DFT results

| Compound | System | Functional | Remark | Result |
|---|---|---|---|---|
| otherwise H-covered Si(001)-2×1 | reaction Ge2H6(g) → Ge2H5* + H* (dissociative adsorption) at the two atoms of one dimer (bare Si and bare Si), 2.36 nm² cell | r²SCAN+rVV10 | this method missed its lab check on barriers | activation energy from the adsorbed state 0.23 eV; apparent activation energy (TS relative to the separated reactants) -0.26 eV; reverse barrier height E_b,rev 2.41 eV; maximum uphill energy along the reaction pathway, from any state to any later one 0.23 eV |
| α-cristobalite SiO2(101) terminated by 4.9 non-geminal single silanol groups per nm² | reaction O-H* + Si2Cl6 → O-Si(SiCl3)Cl2* + HCl (first ligand exchange; SiCl3 = trichlorosilyl), 1.63 nm² surface cell | RPBE//r²SCAN+rVV10 | r2SCAN+rVV10 missed its lab check on barriers | activation energy from the adsorbed state 1.00 eV; apparent activation energy (TS relative to the separated reactants) 1.51 eV; ΔE‡_rev (adsorbed products) 1.03 eV; overall barrier height, largest energy difference between any state and a later, higher one, counting desorption 1.51 eV |